Al6Se5S, isolated sheet, +1% in-plane biaxial strain
functional: HSEsol
theoretical smallest direct gap: 2.717 eV